Relaxed structures from a DFT study of V on Ir's site at the 1/2⟨110⟩ 60° dislocation in Ir (Fm-3m)

They can include metastable forms and reference structures, such as a clean host or a free molecule. Learned potentials proposed many of the starting structures, and made any amorphous part.

The defect in the dipole's cell (Ir629V), relaxed in PBEsol with the first 429 atoms held:
630
Lattice="41.2196 0 -0.6772 1.2199 26.5685 0.7014 0 0 8.1259" pbc="T T T"
Ir 29.19 1.041 -0.292
Ir 24.336 1.26 -0.314
Ir 26.027 3.374 -0.24
Ir 27.737 5.492 -0.171
Ir 22.82 5.698 -0.175
Ir 24.94 7.872 -0.109
Ir 20.484 8.04 -0.073
Ir 26.536 10.019 -0.053
Ir 41.806 18.627 -0.056
Ir 16.011 7.983 0.024
Ir 21.998 10.23 -0.01
Ir 28.119 12.183 -0.007
Ir 23.564 12.403 0.025
Ir 29.71 14.351 0.036
Ir 17.475 10.246 0.074
Ir 19.005 12.484 0.07
Ir 25.146 14.57 0.064
Ir 15.953 14.682 0.139
Ir 20.551 14.695 0.09
Ir 31.289 16.51 0.081
Ir 26.728 16.74 0.107
Ir 22.118 16.889 0.12
Ir 37.31 18.581 0.092
Ir 32.864 18.65 0.14
Ir 12.946 10.178 0.213
Ir 14.444 12.432 0.158
Ir 11.351 14.57 0.23
Ir 28.342 18.902 0.157
Ir 23.715 19.074 0.159
Ir 35.217 20.875 0.216
Ir 30.177 21.048 0.21
Ir 25.382 21.24 0.206
Ir 11.497 7.925 0.259
Ir 9.859 12.287 0.304
Ir 40.238 20.882 0.269
Ir 36.831 23.016 0.337
Ir 31.897 23.159 0.285
Ir 27.056 23.379 0.269
Ir 28.732 25.497 0.338
Ir 23.893 25.694 0.313
Ir 8.376 9.992 0.387
Ir 6.76 14.384 0.36
Ir 3.665 16.476 0.445
Ir 33.594 25.281 0.363
Ir 41.779 23.073 0.463
Ir 7.292 1.122 0.678
Ir 8.803 3.365 0.669
Ir 10.305 5.602 0.677
Ir 12.145 1.304 0.775
Ir 17.028 1.386 0.948
Ir 13.699 3.519 0.879
Ir 21.9 1.357 1.022
Ir 18.641 3.585 1.041
Ir 26.766 1.15 1.052
Ir 28.447 3.265 1.122
Ir 23.597 3.489 1.104
Ir 15.245 5.711 1.092
Ir 25.317 5.599 1.183
Ir 20.22 5.746 1.175
Ir 27.206 7.746 1.238
Ir 18.258 8.008 1.315
Ir 22.705 7.995 1.259
Ir 24.265 10.141 1.319
Ir 3.972 20.985 1.343
Ir 19.733 10.259 1.379
Ir 25.842 12.299 1.363
Ir 21.284 12.469 1.398
Ir 27.432 14.466 1.405
Ir 22.851 14.649 1.43
Ir 39.549 18.618 1.397
Ir 5.482 23.209 1.39
Ir 6.988 25.452 1.382
Ir 13.752 7.978 1.495
Ir 15.216 10.219 1.49
Ir 16.726 12.467 1.462
Ir 13.652 14.636 1.533
Ir 18.251 14.704 1.465
Ir 29.015 16.632 1.451
Ir 24.428 16.827 1.468
Ir 15.171 16.891 1.512
Ir 19.802 16.921 1.481
Ir 35.088 18.574 1.476
Ir 30.62 18.785 1.506
Ir 12.038 19.034 1.535
Ir 26.037 19 1.513
Ir 16.707 19.131 1.51
Ir 21.382 19.122 1.511
Ir 8.789 21.141 1.481
Ir 13.537 21.285 1.504
Ir 18.272 21.353 1.531
Ir 10.291 23.387 1.456
Ir 15.081 23.522 1.514
Ir 11.82 25.629 1.454
Ir 12.154 12.372 1.579
Ir 9.054 14.484 1.645
Ir 10.546 16.768 1.584
Ir 7.398 18.868 1.626
Ir 32.638 20.94 1.566
Ir 37.769 20.859 1.583
Ir 27.77 21.151 1.564
Ir 23.007 21.306 1.554
Ir 29.471 23.274 1.63
Ir 24.653 23.467 1.613
Ir 19.867 23.557 1.579
Ir 16.652 25.742 1.564
Ir 21.483 25.749 1.647
Ir 9.222 7.81 1.74
Ir 10.664 10.097 1.656
Ir 7.565 12.187 1.735
Ir 5.95 16.577 1.71
Ir 39.316 23.04 1.737
Ir 34.341 23.053 1.656
Ir 31.159 25.386 1.703
Ir 26.309 25.604 1.682
Ir 2.84 18.652 1.851
Ir 9.719 1.218 2.072
Ir 11.224 3.461 2.081
Ir 14.583 1.353 2.225
Ir 19.468 1.397 2.347
Ir 16.165 3.555 2.34
Ir 12.782 5.647 2.277
Ir 29.19 1.041 2.416
Ir 24.336 1.26 2.395
Ir 21.138 3.581 2.435
Ir 1.477 20.935 2.418
Ir 26.027 3.374 2.469
Ir 27.737 5.492 2.538
Ir 17.706 5.741 2.507
Ir 22.82 5.698 2.534
Ir 24.94 7.872 2.6
Ir 20.484 8.04 2.636
Ir 16.011 7.983 2.732
Ir 26.536 10.019 2.656
Ir 21.998 10.23 2.698
Ir 28.119 12.183 2.702
Ir 23.564 12.403 2.733
Ir 29.71 14.351 2.745
Ir 41.806 18.627 2.653
Ir 3.046 23.114 2.665
Ir 17.475 10.246 2.783
Ir 19.005 12.484 2.778
Ir 25.146 14.57 2.772
Ir 15.953 14.682 2.848
Ir 20.551 14.695 2.799
Ir 31.289 16.51 2.79
Ir 26.728 16.74 2.816
Ir 17.486 16.921 2.847
Ir 22.118 16.889 2.828
Ir 37.31 18.581 2.8
Ir 32.864 18.65 2.849
Ir 6.395 21.055 2.807
Ir 11.166 21.22 2.848
Ir 7.888 23.301 2.78
Ir 12.688 23.464 2.837
Ir 9.407 25.544 2.772
Ir 12.946 10.178 2.922
Ir 14.444 12.432 2.867
Ir 11.351 14.57 2.938
Ir 12.857 16.839 2.896
Ir 28.342 18.902 2.866
Ir 9.711 18.96 2.923
Ir 14.371 19.093 2.871
Ir 19.045 19.142 2.863
Ir 23.715 19.074 2.867
Ir 35.217 20.875 2.925
Ir 30.177 21.048 2.919
Ir 25.382 21.24 2.915
Ir 15.905 21.333 2.87
Ir 20.639 21.343 2.898
Ir 17.475 23.554 2.904
Ir 14.233 25.7 2.857
Ir 11.497 7.925 2.968
Ir 9.859 12.287 3.013
Ir 8.244 16.68 2.993
Ir 40.238 20.882 2.977
Ir 36.831 23.016 3.045
Ir 31.897 23.159 2.993
Ir 27.056 23.379 2.977
Ir 22.258 23.529 2.953
Ir 28.732 25.497 3.046
Ir 23.893 25.694 3.022
Ir 19.07 25.762 2.969
Ir 8.376 9.992 3.096
Ir 6.76 14.384 3.069
Ir 5.106 18.754 3.079
Ir 33.594 25.281 3.072
Ir 3.665 16.476 3.154
Ir 41.779 23.073 3.171
Ir 7.292 1.122 3.386
Ir 8.803 3.365 3.377
Ir 10.305 5.602 3.386
Ir 12.145 1.304 3.484
Ir 13.699 3.519 3.587
Ir 17.028 1.386 3.657
Ir 21.9 1.357 3.731
Ir 18.641 3.585 3.749
Ir 26.766 1.15 3.761
Ir 28.447 3.265 3.831
Ir 23.597 3.489 3.813
Ir 15.245 5.711 3.801
Ir 25.317 5.599 3.892
Ir 20.22 5.746 3.883
Ir 27.206 7.746 3.947
Ir 18.258 8.008 4.023
Ir 22.705 7.995 3.968
Ir 24.265 10.141 4.028
Ir 19.733 10.259 4.088
Ir 25.842 12.299 4.071
Ir 21.284 12.469 4.106
Ir 27.432 14.466 4.114
Ir 22.851 14.649 4.139
Ir 39.549 18.618 4.106
Ir 3.972 20.985 4.051
Ir 5.482 23.209 4.098
Ir 6.988 25.452 4.091
Ir 13.752 7.978 4.203
Ir 15.216 10.219 4.199
Ir 16.726 12.467 4.17
Ir 13.652 14.636 4.241
Ir 18.251 14.704 4.174
Ir 29.015 16.632 4.16
Ir 24.428 16.827 4.177
Ir 15.171 16.891 4.221
Ir 19.802 16.921 4.19
Ir 35.088 18.574 4.184
Ir 30.62 18.785 4.215
Ir 12.038 19.034 4.244
Ir 26.037 19 4.222
Ir 16.707 19.132 4.218
Ir 21.382 19.122 4.219
Ir 8.789 21.141 4.19
Ir 13.537 21.285 4.213
Ir 18.272 21.353 4.239
Ir 10.291 23.387 4.164
Ir 15.081 23.522 4.222
Ir 11.82 25.629 4.163
Ir 12.154 12.372 4.288
Ir 10.546 16.768 4.292
Ir 7.398 18.868 4.335
Ir 32.638 20.94 4.275
Ir 37.769 20.859 4.292
Ir 27.77 21.151 4.273
Ir 23.007 21.306 4.263
Ir 29.471 23.274 4.339
Ir 24.653 23.467 4.322
Ir 19.867 23.557 4.287
Ir 16.652 25.742 4.273
Ir 9.222 7.81 4.449
Ir 10.664 10.097 4.365
Ir 7.565 12.187 4.444
Ir 9.054 14.484 4.353
Ir 5.95 16.577 4.419
Ir 39.316 23.04 4.446
Ir 34.341 23.053 4.365
Ir 31.159 25.386 4.411
Ir 26.309 25.604 4.39
Ir 21.483 25.749 4.355
Ir 2.84 18.652 4.56
Ir 9.719 1.218 4.78
Ir 11.224 3.461 4.79
Ir 14.583 1.353 4.933
Ir 16.165 3.555 5.048
Ir 12.782 5.647 4.985
Ir 29.19 1.041 5.125
Ir 24.336 1.26 5.103
Ir 19.468 1.397 5.056
Ir 21.138 3.581 5.144
Ir 1.477 20.935 5.127
Ir 26.027 3.374 5.178
Ir 27.737 5.492 5.246
Ir 17.706 5.741 5.216
Ir 22.82 5.698 5.243
Ir 24.94 7.872 5.308
Ir 20.484 8.04 5.344
Ir 16.011 7.983 5.441
Ir 26.536 10.019 5.365
Ir 21.998 10.23 5.407
Ir 28.119 12.183 5.411
Ir 23.564 12.403 5.442
Ir 41.806 18.627 5.361
Ir 3.046 23.114 5.374
Ir 17.475 10.246 5.492
Ir 19.005 12.484 5.487
Ir 29.71 14.351 5.454
Ir 25.146 14.57 5.481
Ir 20.551 14.695 5.508
Ir 31.289 16.51 5.499
Ir 26.728 16.74 5.525
Ir 22.118 16.889 5.537
Ir 37.31 18.581 5.509
Ir 6.395 21.055 5.516
Ir 7.888 23.301 5.489
Ir 12.688 23.464 5.546
Ir 9.407 25.544 5.481
Ir 12.946 10.178 5.63
Ir 14.444 12.432 5.576
Ir 11.351 14.57 5.647
Ir 15.953 14.682 5.556
Ir 12.857 16.839 5.605
Ir 17.486 16.921 5.556
Ir 32.864 18.65 5.557
Ir 28.342 18.902 5.574
Ir 9.711 18.96 5.631
Ir 14.371 19.093 5.58
Ir 19.045 19.142 5.572
Ir 23.715 19.074 5.576
Ir 35.217 20.875 5.634
Ir 30.177 21.048 5.628
Ir 11.166 21.22 5.557
Ir 25.382 21.24 5.623
Ir 15.905 21.333 5.579
Ir 20.639 21.343 5.607
Ir 17.475 23.554 5.613
Ir 14.233 25.7 5.565
Ir 11.497 7.925 5.676
Ir 9.859 12.287 5.722
Ir 8.244 16.68 5.702
Ir 40.238 20.882 5.686
Ir 31.897 23.159 5.702
Ir 27.056 23.379 5.686
Ir 22.258 23.529 5.662
Ir 23.893 25.694 5.73
Ir 19.07 25.762 5.678
Ir 8.376 9.992 5.804
Ir 6.76 14.384 5.778
Ir 5.106 18.754 5.788
Ir 36.831 23.016 5.754
Ir 33.594 25.281 5.78
Ir 28.732 25.497 5.755
Ir 3.665 16.476 5.862
Ir 41.779 23.073 5.88
Ir 7.292 1.122 6.095
Ir 8.803 3.365 6.086
Ir 10.305 5.602 6.094
Ir 12.145 1.304 6.192
Ir 13.699 3.519 6.296
Ir 17.028 1.386 6.366
Ir 21.9 1.357 6.439
Ir 26.766 1.15 6.47
Ir 28.447 3.265 6.539
Ir 23.597 3.489 6.521
Ir 18.641 3.585 6.458
Ir 15.245 5.711 6.509
Ir 25.317 5.599 6.6
Ir 20.22 5.746 6.592
Ir 27.206 7.746 6.655
Ir 18.258 8.008 6.732
Ir 22.705 7.995 6.677
Ir 24.265 10.141 6.737
Ir 19.733 10.259 6.796
Ir 25.842 12.299 6.78
Ir 21.284 12.469 6.815
Ir 27.432 14.466 6.823
Ir 22.851 14.649 6.848
Ir 39.549 18.618 6.814
Ir 3.972 20.985 6.76
Ir 5.482 23.209 6.807
Ir 6.988 25.452 6.799
Ir 13.752 7.978 6.912
Ir 15.216 10.219 6.908
Ir 16.726 12.467 6.879
Ir 18.251 14.704 6.882
Ir 29.015 16.632 6.869
Ir 24.428 16.827 6.886
Ir 15.171 16.891 6.929
Ir 19.802 16.921 6.899
Ir 35.088 18.574 6.893
Ir 30.62 18.785 6.923
Ir 26.037 19 6.931
Ir 16.707 19.132 6.927
Ir 21.382 19.122 6.928
Ir 8.789 21.141 6.899
Ir 13.537 21.285 6.922
Ir 18.272 21.353 6.948
Ir 10.291 23.387 6.873
Ir 15.081 23.522 6.931
Ir 11.82 25.629 6.871
Ir 12.154 12.372 6.997
Ir 13.652 14.636 6.95
Ir 10.546 16.768 7.001
Ir 7.398 18.868 7.043
Ir 12.038 19.034 6.952
Ir 32.638 20.94 6.983
Ir 37.769 20.859 7.001
Ir 27.77 21.151 6.981
Ir 23.007 21.306 6.971
Ir 29.471 23.274 7.048
Ir 24.653 23.467 7.03
Ir 19.867 23.557 6.996
Ir 16.652 25.742 6.982
Ir 10.664 10.097 7.074
Ir 9.054 14.484 7.062
Ir 5.95 16.577 7.128
Ir 34.341 23.053 7.074
Ir 31.159 25.386 7.12
Ir 26.309 25.604 7.099
Ir 21.483 25.749 7.064
Ir 9.222 7.81 7.158
Ir 7.565 12.187 7.153
Ir 39.316 23.04 7.155
Ir 2.84 18.652 7.269
Ir 9.719 1.218 7.489
Ir 11.224 3.461 7.498
Ir 14.583 1.353 7.642
Ir 12.782 5.647 7.694
Ir 19.468 1.397 7.765
Ir 16.165 3.555 7.757
Ir 1.477 20.935 7.836
Ir 21.138 3.581 7.852
Ir 17.706 5.741 7.925
Ir 3.046 23.114 8.083
Ir 6.395 21.055 8.225
Ir 7.888 23.301 8.198
Ir 9.407 25.544 8.19
Ir 12.857 16.839 8.313
Ir 17.486 16.921 8.265
Ir 9.711 18.96 8.34
Ir 14.371 19.093 8.289
Ir 19.045 19.142 8.28
Ir 11.166 21.22 8.266
Ir 15.905 21.333 8.287
Ir 20.639 21.343 8.316
Ir 12.688 23.464 8.254
Ir 17.475 23.554 8.321
Ir 14.233 25.7 8.274
Ir 8.244 16.68 8.411
Ir 22.258 23.529 8.371
Ir 19.07 25.762 8.387
Ir 5.106 18.754 8.497
Ir 34.021 0.875 -0.262
Ir 38.848 0.859 -0.192
Ir 35.633 3.047 -0.195
Ir 30.855 3.17 -0.224
Ir 32.515 5.324 -0.163
Ir 40.425 3.073 -0.132
Ir 37.268 5.279 -0.14
Ir 34.152 7.499 -0.119
V 38.821 7.469 -0.115
Ir 29.502 7.639 -0.12
Ir 35.738 9.691 -0.085
Ir 40.352 9.677 -0.111
Ir 31.115 9.809 -0.073
Ir 37.294 11.897 -0.063
Ir 38.825 14.126 -0.053
Ir 40.341 16.377 -0.074
Ir 32.694 11.982 -0.032
Ir 34.266 14.156 0.004
Ir 35.823 16.353 0.028
Ir 5.27 12.091 0.448
Ir 38.462 25.214 0.425
Ir 2.269 7.55 0.543
Ir 6.922 7.705 0.469
Ir 3.769 9.81 0.503
Ir 2.17 14.209 0.517
Ir 2.462 0.95 0.603
Ir 3.995 3.191 0.607
Ir 0.757 5.305 0.564
Ir 5.505 5.436 0.586
Ir 0.676 11.963 0.553
Ir 36.433 0.846 1.12
Ir 31.608 0.943 1.074
Ir 33.251 3.098 1.144
Ir 38.036 3.054 1.185
Ir 34.886 5.278 1.198
Ir 39.604 5.288 1.209
Ir 30.131 5.397 1.186
Ir 36.51 7.469 1.22
Ir 41.134 7.495 1.218
Ir 31.818 7.557 1.233
Ir 38.058 9.658 1.241
Ir 33.425 9.734 1.275
Ir 28.819 9.904 1.289
Ir 34.995 11.921 1.308
Ir 39.589 11.906 1.263
Ir 30.401 12.073 1.334
Ir 36.546 14.124 1.333
Ir 41.103 14.16 1.256
Ir 38.084 16.353 1.338
Ir 2.13 25.277 1.271
Ir 31.986 14.239 1.375
Ir 33.558 16.403 1.414
Ir 36.026 25.219 1.743
Ir 6.079 9.895 1.806
Ir 4.466 14.287 1.794
Ir 40.906 25.241 1.843
Ir 0.048 0.886 1.902
Ir 1.598 3.122 1.933
Ir 3.126 5.364 1.927
Ir 4.603 7.619 1.869
Ir 1.457 9.743 1.893
Ir 2.972 12.01 1.861
Ir 1.386 16.411 1.887
Ir 4.874 1.032 1.996
Ir 6.398 3.275 1.99
Ir 7.891 5.522 1.959
Ir 34.021 0.874 2.447
Ir 38.846 0.855 2.516
Ir 35.646 3.06 2.513
Ir 30.853 3.169 2.485
Ir 32.511 5.321 2.544
Ir 38.822 7.467 2.548
Ir 40.434 3.06 2.583
Ir 37.252 5.262 2.566
Ir 34.138 7.5 2.596
Ir 29.504 7.64 2.591
Ir 35.741 9.69 2.625
Ir 40.362 9.694 2.596
Ir 31.114 9.81 2.636
Ir 40.341 16.378 2.635
Ir 37.289 11.912 2.652
Ir 32.693 11.983 2.675
Ir 38.825 14.131 2.655
Ir 34.265 14.157 2.712
Ir 35.824 16.35 2.738
Ir 4.557 25.357 2.693
Ir 38.462 25.213 3.134
Ir 6.919 7.705 3.179
Ir 3.773 9.812 3.211
Ir 5.271 12.091 3.157
Ir 2.171 14.21 3.225
Ir 2.463 0.95 3.312
Ir 3.996 3.191 3.314
Ir 0.754 5.306 3.273
Ir 5.506 5.436 3.294
Ir 2.282 7.549 3.257
Ir 0.668 11.947 3.259
Ir 36.433 0.848 3.828
Ir 31.609 0.943 3.783
Ir 33.252 3.098 3.852
Ir 38.038 3.055 3.896
Ir 34.886 5.279 3.908
Ir 39.614 5.27 3.937
Ir 30.13 5.396 3.894
Ir 36.49 7.472 3.947
Ir 41.152 7.494 3.944
Ir 31.822 7.557 3.943
Ir 33.422 9.739 3.984
Ir 38.051 9.676 3.966
Ir 28.818 9.905 3.998
Ir 34.99 11.922 4.017
Ir 39.588 11.906 3.974
Ir 30.401 12.074 4.043
Ir 36.546 14.12 4.043
Ir 41.104 14.158 3.964
Ir 38.084 16.355 4.047
Ir 2.129 25.28 3.981
Ir 31.986 14.239 4.084
Ir 33.557 16.404 4.123
Ir 6.079 9.895 4.515
Ir 4.466 14.287 4.503
Ir 36.027 25.219 4.452
Ir 0.047 0.89 4.612
Ir 1.603 3.121 4.642
Ir 3.13 5.36 4.637
Ir 4.599 7.619 4.58
Ir 1.456 9.742 4.604
Ir 2.97 12.01 4.569
Ir 1.386 16.41 4.596
Ir 40.906 25.241 4.552
Ir 4.875 1.032 4.705
Ir 6.399 3.274 4.699
Ir 7.893 5.521 4.668
Ir 34.021 0.874 5.155
Ir 38.846 0.855 5.226
Ir 35.646 3.061 5.226
Ir 30.853 3.169 5.194
Ir 40.433 3.06 5.28
Ir 32.51 5.322 5.254
Ir 37.252 5.262 5.277
Ir 34.139 7.5 5.294
Ir 38.821 7.47 5.348
Ir 29.505 7.64 5.296
Ir 35.741 9.689 5.329
Ir 40.362 9.694 5.308
Ir 31.114 9.81 5.345
Ir 37.29 11.911 5.35
Ir 40.341 16.378 5.343
Ir 32.693 11.983 5.386
Ir 38.825 14.131 5.364
Ir 34.265 14.156 5.421
Ir 35.824 16.35 5.444
Ir 4.559 25.356 5.402
Ir 38.462 25.213 5.843
Ir 6.919 7.704 5.884
Ir 3.772 9.813 5.921
Ir 5.27 12.092 5.865
Ir 2.171 14.21 5.934
Ir 2.463 0.95 6.021
Ir 3.996 3.191 6.025
Ir 0.754 5.307 5.978
Ir 5.505 5.436 6.004
Ir 2.283 7.549 5.955
Ir 0.668 11.948 5.972
Ir 36.432 0.846 6.535
Ir 31.608 0.943 6.492
Ir 33.251 3.098 6.56
Ir 38.036 3.054 6.607
Ir 34.886 5.278 6.619
Ir 30.131 5.397 6.604
Ir 39.607 5.285 6.66
Ir 36.507 7.47 6.672
Ir 41.133 7.495 6.67
Ir 31.818 7.558 6.653
Ir 33.425 9.734 6.693
Ir 38.057 9.657 6.693
Ir 28.819 9.904 6.707
Ir 34.995 11.921 6.726
Ir 39.589 11.906 6.685
Ir 41.103 14.16 6.671
Ir 2.128 25.28 6.686
Ir 30.401 12.073 6.751
Ir 36.546 14.124 6.754
Ir 31.987 14.239 6.792
Ir 33.558 16.403 6.831
Ir 38.084 16.353 6.757
Ir 6.079 9.895 7.224
Ir 4.466 14.287 7.212
Ir 36.027 25.219 7.16
Ir 0.049 0.886 7.323
Ir 3.126 5.364 7.345
Ir 4.603 7.619 7.29
Ir 1.457 9.743 7.315
Ir 2.972 12.01 7.276
Ir 1.386 16.41 7.304
Ir 40.907 25.241 7.261
Ir 4.874 1.032 7.414
Ir 1.598 3.122 7.35
Ir 6.398 3.275 7.407
Ir 7.891 5.522 7.376
Ir 4.558 25.357 8.11
